First-principles data

According to DFT (r2SCAN), Co$_3$NiO$_7$ (P-1) has a net magnetic moment μ of 0.09 μB per atom. According to DFT (r2SCAN), CuBS$_2$ (Pna2$_1$) has a net magnetic moment μ of 0.00 μB per atom. At the DFT (r2SCAN) level, BiSnSiPS6 (R3) shows a net magnetic moment μ of 0.00 μB per atom. According to hybrid DFT (HSE06), ordered Li$_3$HfZr$_{2.5}$Ti$_{0.5}$Ni$_4$In$_3$Pb (Cm) has a net magnetic moment μ of 0.01 μB per atom. According to DFT-PBEsol, Mo2BC (Cmcm) has a net magnetic moment μ of 0.00 μB per atom. At the DFT (r2SCAN) level, HfBi$_2$La$_2$CaO$_4$ (Amm2) shows a net magnetic moment μ of 0.00 μB per atom. According to vdW-DF-cx, tetraindium tritelluride (R-3m) has a net magnetic moment μ of 0.00 μB per atom. At the DFT (r2SCAN) level, TaCuAgCsTe$_4$ (Ama2) shows a net magnetic moment μ of 0.00 μB per atom.